[spin-polarized r2SCAN+rVV10 on geometries relaxed without spin] TiN/o-Hf0.5Zr0.5O2/TiN stack in short circuit ((001)-oriented Pca2_1 film, Ti-terminated (111) electrodes), thickness 8 cation planes, ordered alloy, rock-salt TiN strained to the film's in-plane lattice, abrupt single-domain, P relative to the cubic fluorite reference, Ru in place of the metal of the top interface's first electrode plane, P oriented away from the top interface (remark: the same calculation in HSE06 missed its lab check; the film became distorted at an interface): electron barrier Φe at the interface with negative bound polarization charge = 1.35 eV, Φn (P pointing toward the interface) = 0.36 eV, hole SBH at the interface on the tail side of the polarization vector = 3.22 eV, p-type SBH (polarization into the interface) = 4.21 eV
[r2SCAN+rVV10] a shorted capacitor of polar (Pca21) Hf0.5Zr0.5O2 (001) between W(110) electrodes, 8 cation planes thick, ordered alloy, bcc W strained to fit the film, single domain, polarization counted from cubic fluorite, with Sn in place of all the outermost cations at its top interface, polarized away from the top interface (remark: the same calculation in HSE06 missed its lab check; an interface reacted): electron barrier Φe at the interface with negative bound polarization charge = 2.33 eV, Φn (P pointing toward the interface) = 2.11 eV, hole SBH at the interface on the tail side of the polarization vector = 2.29 eV, p-type SBH (polarization into the interface) = 2.51 eV